First-principles data

When Tc on Zr's site in monoclinic ZrO2 in P21/c (charge -3, spin 1, about C1 symmetry, nucleus: Zr with 7 O at 2.05 to 2.29 Å, 3.19 Å from the atom with the most spin) is calculated with HSE06 hybrid DFT (remark: not checked against measurements; this charge is never the stable one; the ground state is unsure), the ⁹¹Zr quadrupole coupling constant C$_Q$ is -26.5 MHz and the EFG asymmetry parameter η is 0.47.
We ran r²SCAN on HSE06 geometries on a lanthanum–scandium defect pair (La$_\text{Hf}$–Sc$_\text{Hf}$) in ordered Hf$_{0.5}$Zr$_{0.5}$O$_2$ in Pc (polar orthorhombic phase, Hf and Zr in alternate (001) planes, charge -1, spin 1/2, about C1 symmetry, nucleus: Zr with 7 O at 2.02 to 2.29 Å, 2.09 Å from the atom with the most spin) (remark: this charge is never the stable one) and found that its ⁹¹Zr quadrupole coupling constant C$_Q$ is -13.9 MHz and its local spin population from Voronoi analysis is -0.012 electrons.